Calculated properties

hybrid DFT (HSE06) run on AlB2 (P6/mmm), O substituting for B, 2.08% O finished: electronic DOS in a window of about ±0.4 eV centered on the Fermi energy = 0.099 states/eV per atom
DFT (r2SCAN) run on Y2Zn4GaAl3 (P-4m2), Hg substituting for Ga, 1 in 4 finished: electronic DOS in a window of about ±0.4 eV centered on the Fermi energy = 0.251 states/eV per atom
DFT (LDA) run on NbW3S3Se5 (Pm), As substituting for S (site 2 of 3), 1 in 6 finished: electronic DOS in a window of about ±0.4 eV centered on the Fermi energy = 0.418 states/eV per atom
DFT (r2SCAN) run on Y3ZnGa3Ge2 (P31m) finished: electronic DOS in a window of about ±0.4 eV centered on the Fermi energy = 0.345 states/eV per atom